First-principles data

Q: What does RPBE give for the Σ3 (22-1)/(001)[1-10] asymmetric tilt grain boundary in fluorite NiSi2 (remark: not checked against measurements)?
A: The W_sep is 1.87 J/m^2.

Q: What does transition-state theory on optB88-vdW//r2SCAN+rVV10 give for MoO2Cl2 adsorbed on a full inhibitor layer of pivalic acid (bound by tBuCOOH + OH* → C5H9O2* + H2O; 2.8 per nm²) on amorphous SiO2 with 4.1 OH per nm² (1.45 nm² cell) (remark: not checked against measurements; one patch of a glass that a learned potential made; the slab has a lower form; with estimated vibrations)?
A: The Arrhenius E_a for molecular desorption at 400 °C is 0.72 eV, the log10 of the molecular desorption rate constant in s⁻¹ at 250 °C is 10.7 and the log10 of the molecular desorption rate constant in s⁻¹ at 400 °C is 12.3.

Q: What does r2SCAN-D4//ωB97X-D3(BJ) give for the gas-phase dissociation Ru(PhEt) → Ru + PhEt (PhEt: ethylbenzene) (remark: not checked against measurements; an atom's spin-orbit lowering may be too small)?
A: The bond dissociation energy (BDE) at 0 K is 1.93 eV.

Q: What does RPBE//rev-vdW-DF2 give for MoO₂Br₂ adsorbed on the Mo(110) surface precovered with 3.6 × 10^14 C₂H₅/cm² (1.12 nm² cell) (remark: the same calculation in rev-vdW-DF2 missed its lab check on clean surfaces; the layer rearranges into a higher form than its reference, and a lower one may exist)?
A: The E_ad (negative = bound) is -2.05 eV.

Task: estimate the LDA on r2SCAN+rVV10 geometries result for a free-standing (001) film of 10 cation layers cut from rutile (P42/mnm) TiO2 (2×2 cell, with 2 H2O taken up on each face per 84 Å² cell) (remark: not checked against measurements; sensitive to the arrangement of H).
Answer: magnitude of the vacuum potential step across the slab 0.00 eV

Task: estimate the HSE06 (partly with r2SCAN force constants) + T-matrix and Boltzmann transport result for a nitrogen-on-oxygen substitution in indium gallium zinc oxide (R3m, rhombohedral) (ordered model, (3 Ga + 1 Zn)-coordinated O site, charge -1, no free-carrier scattering, 1e20 defects/cm³, averaged over directions) (remark: the same calculation in r2SCAN missed its lab check on dopants that give free carriers; the defect's scattering is probably a little low; the real, disordered material conducts heat much less well).
Answer: κ_L (300 K, defect IFC perturbation only) 24.4 W m⁻¹ K⁻¹

Q: What does PBEsol on r2SCAN+rVV10 geometries give for B in place of Al paired with Sc in place of Al at the 180° domain wall on (21-30) in wurtzite AlN (an IDB* with a kink every 2½ cells, whose step moves those kinks, charge 0, defect at (0.333, 0.667, 0) and (-0.333, 0.333, -0.5) of the non-polar parent's cell, one defect per 82 Å² of wall) (remark: not checked against measurements)?
A: The overall migration barrier of the domain wall past the defect in the easier direction is 1.091 eV, the maximum cumulative energy rise as the domain wall passes the defect, harder direction is 1.210 eV and the energy barrier for moving the defect-free domain wall over the same wall area is 0.940 eV.

Task: estimate the r2SCAN with HSE06 band edges + a polaron self-interaction correction result for Mg on Al's site in YAG (Y3Al5O12) (Ia-3d) (on the 16a site with 6 O neighbours at a mean 1.92 Å) (remark: a charge may not be stable; this method missed its lab check on levels).
Answer: zero-phonon line for electron capture in charge state 0 5.09 eV, Franck–Condon shift for electron capture at charge 0 1.16 eV, mean energy of the phonons coupled to electron capture by a center of charge 0 63 meV, S (Huang–Rhys, lower bound) for e⁻ capture at q = 0 18.4, classical electron capture barrier for charge state 0 3.33 eV and FWHM at 300 K of the luminescence from electron capture by a centre of charge 0 0.69 eV

Task: estimate the ωB97M-V//ωB97X-D3(BJ) result for gaseous ReI5 (name: rhenium pentaiodide) (remark: not checked against measurements; includes a large, rough spin-orbit shift; spin-contaminated).
Answer: ionization energy without geometry relaxation 8.40 eV

Task: estimate the r2SCAN+rVV10 result for the reaction Si-O + H2O → Si-OH + H-O of one molecule with one Si-O bond in HfSiO₄ with an amorphous structure (at one 1.68 Å bond picked for a low product, with the attacked Si bonded to 4 O, and the leaving O to 2 Si at an angle of 130° to the bond, before the molecule comes) (remark: a learned potential made the glass).
Answer: Bader charge on Si at the site of attack 3.24 e and Bader charge of the leaving oxygen -1.63 e

Task: estimate the r2SCAN result for V_O defect in amorphous In-Ga-Zn oxide, In/Ga/Zn = 2/3/1 (mean over O sites bonded to 3 Ga) (remark: a learned potential made the glass; not checked against measurements).
Answer: ΔE vs the average O site for the +2 charge state 0.05 eV

Task: estimate the HSE06 result for F on O's site in amorphous In-Ga-Zn oxide (In:Ga:Zn = 1:1:4) (at an O site originally bonded to Zn at 1.99 Å, Zn at 2.03 Å, Zn at 2.04 Å, Zn at 2.09 Å) (remark: a learned potential made the glass; not checked against measurements; one site in one model).
Answer: incorporation energy of ½F₂ into the O vacancy (initial charge 0, final charge +1, Fermi energy at the CBM, negative if exothermic) -4.69 eV and incorporation energy of ½F₂ into the O vacancy (initial charge +2, final charge +1, Fermi energy at the CBM, negative if exothermic) -4.96 eV